DFT results

decomposition of adsorbed AlCp(N(CH3)2)2 to adsorbed AlCp(N(CH3)2) and adsorbed N(CH3)2 on the Al/Ru-terminated (110) surface of RuAl
functional: rev-vdW-DF2
TS Al···N distance (bond cleavage): 2.49 Å
TS imaginary mode frequency with a frozen slab (absolute value): 304 cm-1
q_ads(TS), net Bader charge: -0.30 e
zero-point energy correction to the forward activation energy: -0.06 eV